First-principles data

Mg6TiO8 (Fm-3m) / r²SCAN / CBM shift per unit temperature at 300 K excluding lattice expansion: -0.30 meV/K / fixed-lattice zero-point renormalisation of the conduction band edge: -473 meV / electron–phonon renormalisation of the conduction band minimum at 300 K with fixed lattice parameters: -501 meV
rhombohedral Ag3BO3 (R-3c) / r2SCAN + SOC (remark: The undoped crystal's own electrons and holes change the coefficient by 10 μV/K or more up to 10¹⁸ per cm³ at 900 K, and the second set's often at heavier doping and lower temperature too. Those values hang on the gap, and on giving electrons and holes the same relaxation time. r2SCAN usually makes a gap too narrow. HSE06 gives these bands a gap of 2.20 eV) / undoped Seebeck coefficient at 900 K in the density-of-states scattering model: -652 μV/K
monoclinic SrMoSiO5 (C2/c) / HSE06 / ion-clamped dielectric constant: 6.48 / index of refraction: 2.54 / birefringence: 1.628 / reflectivity below the band gap: 0.190 / electronic polarizability volume: 15.8 Å³ per formula unit
cubic ZrOS / r²SCAN / highest polar longitudinal optical phonon frequency: 626 1/cm
2H β-GaSe / r2SCAN+rVV10 / a-axis thermal pressure coefficient at 300 K: 1.2 MPa/K / temperature derivative of thermal pressure in the b direction at 300 K: 1.2 MPa/K / thermal pressure coefficient along the c axis at 300 K: 0.56 MPa/K
Ba2MgB2S6 (C2/m), electrons / HSE06 + SOC / thermoelectric power at 300 K and a carrier density of 1e+18 cm⁻³: -528 μV/K / thermoelectric power at 300 K and a carrier density of 1e+19 cm⁻³: -332 μV/K / thermoelectric power at 300 K and a carrier density of 1e+20 cm⁻³: -148 μV/K / thermoelectric power at 300 K and a carrier density of 1e+21 cm⁻³: -31 μV/K
tetragonal Li2PdH2 (I4/mmm) / r²SCAN / max. phonon frequency: 1824 1/cm / phonon band centre: 534 1/cm / Debye temperature from the mean phonon frequency: 1024 K / width of the widest forbidden frequency range between phonon bands: 734 1/cm / vibrational zero-point energy: 99.3 meV atom⁻¹ / specific heat at constant volume at 298 K: 0.677 kJ/(kg K)
YBi3O6 (R-3) / HSE06 / ion-clamped dielectric constant: 4.80 / index of refraction: 2.19 / birefringence: 0.088 / reflectivity below the band gap: 0.139 / electronic polarizability volume: 23.1 Å³ per formula unit